3C-SiC
functional: rSCAN
remark: doubtful: it includes the strain energy of another functional's geometry
energy of mixing from C and Si in the Fd-3m structure: -313.3 meV/atom